Calculated properties

Calculations on GaIr₂Nb (space group I4/mmm, no. 139) with LAK yield a D(E) averaged from about 0.2 eV below to about 0.2 eV above E_F of 0.205 states/eV per atom and a Fermi velocity averaged over the Fermi surface of 4.748 10⁵ m/s.
Calculations on NbTa₄W (space group P4/mmm, no. 123) with HSE06 yield a D(E) averaged from about 0.2 eV below to about 0.2 eV above E_F of 0.960 states/eV per atom.
With LDA, we obtain for Pt₃Ru₂ (space group R3̄m, no. 166) (+0.8% (0001) biaxial strain) a D(E) averaged from about 0.2 eV below to about 0.2 eV above E_F of 1.089 states/eV per atom.
Calculations on Al₂NiPt (space group P4/mmm, no. 123) (under uniaxial strain of +1.6% in the [001] direction) with r²SCAN+rVV10 yield a D(E) averaged from about 0.2 eV below to about 0.2 eV above E_F of 0.426 states/eV per atom, a Fermi velocity averaged over the Fermi surface of 6.423 10⁵ m/s, a strain energy E_s of 1.071 meV/atom and a σ (uniaxial, tension positive) of 1.317 GPa.
With optB86b-vdW, we obtain for C₂HfN₂Zr₃ (space group Pmmm, no. 47) (constrained to the HfTi₃C₂N₂ lattice) a D(E) averaged from about 0.2 eV below to about 0.2 eV above E_F of 0.228 states/eV per atom.
With HSE06, we obtain for P₂SeVY₄ (space group P2/m, no. 10) a D(E) averaged from about 0.2 eV below to about 0.2 eV above E_F of 0.349 states/eV per atom, a near-E_F spin polarization of 14.25 % and a largest on-site spin moment of 3.419 μ_B.
With r2SCAN, we obtain for Al₂MoW₅ (space group P4̄m2, no. 115) a D(E) averaged from about 0.2 eV below to about 0.2 eV above E_F of 0.402 states/eV per atom.
Calculations on BaCu₃O₅Sr (space group Amm2, no. 38) (biaxially strained by -3% in the (001) plane, cell otherwise fixed) with MS1 yield a D(E) averaged from about 0.2 eV below to about 0.2 eV above E_F of 0.304 states/eV per atom.
With HSE06, we obtain for Nb5Ru (space group Cmmm) a D(E) averaged from about 0.2 eV below to about 0.2 eV above E_F of 0.626 states/eV per atom.
Calculations on Pt₃Rh (space group P6₃/mmc, no. 194) with HSE06 yield a D(E) averaged from about 0.2 eV below to about 0.2 eV above E_F of 1.098 states/eV per atom.
Calculations on CuRhSi₂Y (space group I4̄m2, no. 119) (constrained to the YAuCuSi₂ lattice) with MS2 yield a D(E) averaged from about 0.2 eV below to about 0.2 eV above E_F of 0.617 states/eV per atom.
Calculations on Co₂P₂Zr (space group P3̄m1, no. 164) (under uniaxial strain of +1% in the [112̄0] direction) with PBEsol yield a D(E) averaged from about 0.2 eV below to about 0.2 eV above E_F of 0.830 states/eV per atom, a strain energy E_s of 0.831 meV/atom and a σ (uniaxial, tension positive) of 1.951 GPa.
Calculations on ZnSbS (space group Pmn21) with GAM yield a D(E) averaged from about 0.2 eV below to about 0.2 eV above E_F of 0.120 states/eV per atom.
With HSE12s, we obtain for HfSi₂TaW₂ (space group Fmm2, no. 42) a D(E) averaged from about 0.2 eV below to about 0.2 eV above E_F of 0.574 states/eV per atom.
Calculations on NOSrY (space group P4/mmm, no. 123) (constrained to the CaYNO lattice) with PBEsol yield a D(E) averaged from about 0.2 eV below to about 0.2 eV above E_F of 0.009 states/eV per atom.
Calculations on Ag₃CuNi₂Sn₂ (space group Amm2, no. 38) with r2SCAN yield a D(E) averaged from about 0.2 eV below to about 0.2 eV above E_F of 0.445 states/eV per atom.
Calculations on Co₃CuNbTa (space group R3m, no. 160) (-1.5% (0001) biaxial strain) with r2SCAN yield a D(E) averaged from about 0.2 eV below to about 0.2 eV above E_F of 1.089 states/eV per atom, a strain energy E_s of 8.331 meV/atom and an average in-plane stress (tensile positive) of -7.210 GPa.
With r2SCAN, we obtain for Al₃Ga₂Hf (space group P4̄m2, no. 115) a D(E) averaged from about 0.2 eV below to about 0.2 eV above E_F of 0.344 states/eV per atom.
Calculations on AsNi₆Sn (space group P4/mmm, no. 123) with SCAN yield a D(E) averaged from about 0.2 eV below to about 0.2 eV above E_F of 0.616 states/eV per atom.
With HSE06, we obtain for TaCuGe (space group P63/mmc) (on the lattice of ZrCuGe) a D(E) averaged from about 0.2 eV below to about 0.2 eV above E_F of 0.410 states/eV per atom.
With r²SCAN-L, we obtain for Pd2AgGa (space group I4/mmm) a D(E) averaged from about 0.2 eV below to about 0.2 eV above E_F of 0.256 states/eV per atom and a Fermi velocity averaged over the Fermi surface of 9.838 10⁵ m/s.
With MS2, we obtain for NaCl-type InTe (under uniaxial strain of -1% in the [111] direction) a D(E) averaged from about 0.2 eV below to about 0.2 eV above E_F of 0.452 states/eV per atom, a Fermi velocity averaged over the Fermi surface of 10.23 10⁵ m/s, a strain energy E_s of 0.386 meV/atom and a σ (uniaxial, tension positive) of -0.352 GPa.
With LDA, we obtain for YPd2CuGa2 (space group P-3m1) a D(E) averaged from about 0.2 eV below to about 0.2 eV above E_F of 0.465 states/eV per atom.
With r2SCAN, we obtain for AgCuSi (space group P-6m2) a D(E) averaged from about 0.2 eV below to about 0.2 eV above E_F of 0.283 states/eV per atom and a Fermi velocity averaged over the Fermi surface of 8.544 10⁵ m/s.
With r2SCAN, we obtain for CuGeHf (space group P6₃/mmc, no. 194) a D(E) averaged from about 0.2 eV below to about 0.2 eV above E_F of 0.325 states/eV per atom.
With LDA, we obtain for Mo₅TaW₂ (space group I4/mmm, no. 139) a D(E) averaged from about 0.2 eV below to about 0.2 eV above E_F of 0.500 states/eV per atom.
Calculations on Mn₂Pb₂Y (space group I4/mmm, no. 139) with r²SCAN+SOC (remark: not the ground state) yield a D(E) averaged from about 0.2 eV below to about 0.2 eV above E_F of 0.372 states/eV per atom, a largest on-site spin moment of 4.066 μ_B and a maximum magnitude of the site-projected orbital moment of 0.027 μ_B.
With PBEsol+SOC, we obtain for SiTa₂ (space group I4/mcm, no. 140) (-3% (001) biaxial strain) a D(E) averaged from about 0.2 eV below to about 0.2 eV above E_F of 0.355 states/eV per atom.
Calculations on CoPd₃ (space group P4/mmm, no. 123) (+2% (001) biaxial strain) with r2SCAN yield a D(E) averaged from about 0.2 eV below to about 0.2 eV above E_F of 0.985 states/eV per atom, a Fermi velocity averaged over the Fermi surface of 3.550 10⁵ m/s, a near-E_F spin polarization of -66.72 %, a largest on-site spin moment of 2.268 μ_B and an average in-plane stress (tensile positive) of 3.474 GPa. In the lab, unstrained CoPd3 (phase not stated) shows an ordered moment of 1.92 μB (for Co, neutron diffraction).
Calculations on AlGa₂Hf (space group I4/mmm, no. 139) with PBEsol yield a D(E) averaged from about 0.2 eV below to about 0.2 eV above E_F of 0.288 states/eV per atom, a Fermi velocity averaged over the Fermi surface of 7.079 10⁵ m/s, a VRH shear modulus G of 81.96 GPa, a VRH Young's modulus of 197.3 GPa, an elastic stiffness c11 of 195.0 GPa and an elastic stiffness c12 of 83.62 GPa.
With HISS, we obtain for Hf₂N₄WZr (space group Pmm2, no. 25) a D(E) averaged from about 0.2 eV below to about 0.2 eV above E_F of 0.241 states/eV per atom.
Calculations on IrPdZr₆ (space group I4/mmm, no. 139) with r2SCAN yield a D(E) averaged from about 0.2 eV below to about 0.2 eV above E_F of 0.862 states/eV per atom.